HgIn2Te2 in P21/m / r2SCAN+rVV10 / density 7.55 g/cm³ / energy above competing phases 86 meV/atom / cohesive energy 2.47 eV/atom / states at Fermi level 0.35 per eV per atom
Pd3Se4 in R-3m, rhombohedral / r2SCAN+rVV10 / computed band gap 0.00 eV
Bi8Ge7TcTe20 in P1, (001) surface / r2SCAN+rVV10 / surface energy 0.16 J/m2
(015) Ba3Pt4As4 surface in Immm, orthorhombic / r2SCAN / work function 3.59 eV
Y2Ir2Si in C2/c, monoclinic, B in an interstitial position / r2SCAN (remark: with the framework broken) / binding energy of one added B atom -0.63 eV
Zr3NiAs2 in Pnma, (001) surface, no spin / r2SCAN / surface energy 1.71 J/m2
(11-21) Tb3Au2In3 surface in P-62m, hexagonal / r2SCAN / adsorption energy of whole CH4 in r2SCAN -0.25 eV
rock-salt calcium polonide / r2SCAN+rVV10 / density 6.01 g/cm³ / energy above competing phases -454 meV/atom / cohesive energy 3.97 eV/atom; vs lab value: density 6.04 g/cm³ (halite type)
SrAlSiN3 in P2_1, monoclinic / HSE06+D3 / computed band gap 4.63 eV
Ir2ZrSi in Pnma, orthorhombic / r2SCAN / formation energy -1.00 eV/atom
(211) Ta2WOs surface in Fm-3m, cubic / r2SCAN / surface energy 3.49 J/m2
(011) WRh surface in Pmma, orthorhombic / r2SCAN / work function 4.60 eV
Tl2Ni3F8 in R-3m, rhombohedral / r2SCAN+U / shear modulus 14 GPa / Young's modulus 36 GPa
In4SbTe3 in I4/mmm / r2SCAN / net magnetic moment 0.00 μB/atom
Ca8Ti8Te7SO48 in P312, trigonal / r2SCANh / net magnetic moment 0.00 μB/atom
(100) Mn3Pd7 surface in C2/m, monoclinic / r2SCAN / surface energy 1.70 J/m2
LaYMg4 in F-43m, cubic / r2SCAN / computed band gap 0.00 eV
β-Ge3N4 in P63/m, no spin / r2SCAN / computed band gap 2.67 eV
(001) La9In4 surface in I4/m, tetragonal / r2SCAN / work function 3.15 eV
sodium hexafluoroscandate in R3, rhombohedral / r2SCAN / net magnetic moment 0.00 μB/atom
Ba2P2S5 in Pca2_1, orthorhombic / r2SCAN+rVV10 / formation energy -1.35 eV/atom
pentaniobium trisilicide in I4/mcm, tetragonal, isolated Sr impurity / r2SCAN / heat of solution of Sr 2.86 eV / heat of solution of Sr at saturation 3.45 eV / change of volume by one atom of Sr 13.3 Å³
HfTiSb in Pnma / r2SCAN / bulk modulus 125 GPa
(10-12) YMgNi2Ge2 surface in P-3m1, trigonal / PET-MAD / adsorption energy of whole NH3 by a learned potential, which relaxed the structures -1.06 eV